DFT results

- RbGaTe2 [I4/mcm]: SCAN hole conductivity effective mass (directional harmonic mean) 0.670 m_e